DFT results

Calculations on an O atom (neighbours Zn at 1.96 Å (which has 4 O), Zn at 2.01 Å (4 O), Zn at 2.09 Å (4 O), In at 2.15 Å (3 O); 3.47 Å from the defect) at an O vacancy holding one H (charge 0; as H on metal; the missing O was bonded to 1 In, 1 Ga and 1 Zn; nearest metals In at 1.8 Å, Zn at 2.0 Å, Ga at 2.3 Å, In at 3.7 Å and Zn at 4.1 Å) in InGaZnO4 in a low-density amorphous state at 4.75 g/cm³ with HSE06 on r2SCAN geometries (remark: a learned potential made the glass; this form is never the stable one in HSE06) yield a s-orbital spin population in the atom's PAW sphere of 0.011 electrons and a p-projected spin density integrated over the atomic PAW sphere of 0.088 electrons.